Q: What does DFT (PBEsol) give for La4GeTeSe2 (I4/mmm) (on the lattice of La4SnTeSe2)?
A: The average nearest-neighbor distance ⟨dNN⟩ is 3.078 Å and the average distance from the Ge site to its 6 nearest neighbors is 3.082 Å.